Simulation summary

N on O's site near the interface of amorphous Al2O3 on β-Ga2O3(-201), 3.3 Å into β-Ga₂O₃ from interface 1 by HSE06 (remark: one site in one model; a metastable level; this method missed its lab check) → defect transition energy (+3/+2) measured upward from the top of the β-Ga₂O₃ valence band 0.83 eV, defect transition energy (+2/+1) measured upward from the top of the β-Ga₂O₃ valence band 2.22 eV, defect transition energy (+1/0) measured upward from the top of the β-Ga₂O₃ valence band 1.23 eV
V_O–2H complex near the a-SiO₂/β-Ga₂O₃(2̄01) interface, 1.0 Å into β-Ga₂O₃ from interface 1 by HSE06 (remark: one site in one model; a metastable level; this method missed its lab check) → defect transition energy (+1/0) measured upward from the top of the β-Ga₂O₃ valence band 3.40 eV